Within SevenNet-0 (machine-learned potential), Sn6CuAu3Ni2 [P-31m] is found to have a heat of formation of -0.21 eV atom⁻¹.